First-principles data

| crystal | case | functional | remark | ε(+1/-1) − E_VBM, 4H-SiC [eV] |
|---|---|---|---|---|
| a Si vacancy near the interface of SiO2 on 4H-SiC(11-20) | 5.3 Å into the 4H-SiC from interface 2, at a site bonded to 4 C | HSE06 | one site in one model; a metastable level; the defect moves or rebonds away from this site; this method missed its lab check | 1.99 |